According to PBEsol on HSE06 geometries, an iron substitutional in c-Si (charge 0, spin 2, about Cs symmetry, nucleus: Si with 3 Si at 2.34 to 2.36 Å and 1 Fe at 2.44 Å, 2.44 Å from the atom with the most spin) (remark: not a gapped ground state in this method; rough, as it's sensitive to the k-mesh; the isotropic part lacks core polarization) has a ²⁹Si isotropic hf coupling (Axx + Ayy + Azz)/3 of 8.47 MHz and an axial spin-dipolar term b of the ²⁹Si A-tensor (A∥ = a_iso + 2b) of 0.99 MHz. At the r²SCAN on HSE06 geometries level, P on Si's site next to interstitial N in 4H-SiC (space group P63mc) (4H polytype, charge +1, spin 1/2, on the quasi-cubic site of Si, about C1 symmetry, nucleus: Si with 4 C at 1.82 to 1.89 Å, 1.82 Å from the atom with the most spin) (remark: the isotropic part lacks core polarization) shows a ²⁹Si isotropic hf coupling (Axx + Ayy + Azz)/3 of 33.9 MHz and an axial spin-dipolar term b of the ²⁹Si A-tensor (A∥ = a_iso + 2b) of 1.36 MHz.